cleavage of chlorine from surface-bound Nb(CH3)3Cl, with Nb(CH3)3 and Cl both staying adsorbed, on NbSi2(10-12) terminated by silicon by harmonic transition-state theory on rev-vdW-DF2 (remark: this method missed its lab check on barriers; the surface itself rearranges; the barrier may be far too high, as the path may not begin at the reactant's lowest pose) => log10 of the backward rate constant in s⁻¹ (300 °C, per site at unit coverages) 4.0